Simulation summary

Compound  Space group  Method  Arithmetic mean of the Voigt and Reuss shear moduli [GPa]  VRH Young's modulus [GPa]  Largest normal-mode wavenumber at the simulation cell's Brillouin-zone center [1/cm]  Energy relative to the composition-weighted average of NaSe and NaS in their P63/mmc forms [meV/atom]  Poisson's ratio from the Hill-averaged bulk and shear moduli  Longitudinal sound velocity vl (polycrystalline) [km/s]
trigonal ordered NaSe0.25S0.75  P3m1  GGA-PBEsol  14.27  36.22  433.6  6.414  0.269  4.275